Task: estimate the r2SCAN result for interstitial copper (Cuᵢ) diffusion in diamond cubic silicon (path: the lowest for long-range travel, charge +1) (remark: this method missed its lab check).
Answer: one third of the trace of the saddle's elastic dipole less the ground state's orientation average (positive if expansive) 2.3 eV